Computed values

1. BaLaO6SrTa (Cm, #8), +3% uniaxial deformation along [001], cell otherwise fixed: MACE-MPA-0 (machine-learned potential) total energy per atom referenced to zero strain 9.105 meV/atom, uniaxial stress (tension positive) 5.846 GPa
2. CoNi2Ru (Imm2, #44), +1.5% uniaxial deformation along [001], cell otherwise fixed: PET-OMat-S (machine-learned potential) total energy per atom referenced to zero strain 2.611 meV/atom, uniaxial stress (tension positive) 4.668 GPa
3. BaHf2O6Pb (Pmm2, #25), strained +2.25% in shear between [001] and [010]: r2SCAN total energy per atom referenced to zero strain 1.749 meV/atom, σ_shear 1.746 GPa
4. Cd2Hg3S2Se3 (Cm, #8), ε_biax = -1.2% in the (100) plane: MACE-MPA-0 (machine-learned potential) total energy per atom referenced to zero strain 1.558 meV/atom, avg. in-plane stress (+ = tension) -0.715 GPa